PBEsol on HSE06 geometries gives Al on Si's site next to C on N's site in β-Si3N4 (P63/m) (charge +1, spin 1/2, on the N site with 3 Si at a mean 1.73 Å, about C1 symmetry, nucleus: N with 3 Si at 1.73 to 1.74 Å, 2.79 Å from the atom with the most spin) an isotropic part of the nitrogen-14 hyperfine tensor of 7.55 MHz, a nitrogen-14 anisotropic hyperfine parameter (A∥ − a)/2 of 3.65 MHz, a ¹⁴N quadrupole coupling constant e²qQ/h of -1.85 MHz and a N↑ − N↓ in the atom's Voronoi cell of 0.072 electrons. PBEsol on HSE06 geometries predicts that the (V_{Ga}–Ge_{Ga}) defect complex in GaN (charge 0, spin 1, about C1 symmetry, nucleus: N with 3 Ga at 1.92 to 1.93 Å, 3.6 Å from the atom with the most spin) has an isotropic part of the nitrogen-14 hyperfine tensor of 12.3 MHz, a nitrogen-14 anisotropic hyperfine parameter (A∥ − a)/2 of 14.5 MHz, a ¹⁴N quadrupole coupling constant e²qQ/h of 2.36 MHz and a N↑ − N↓ in the atom's Voronoi cell of 0.642 electrons.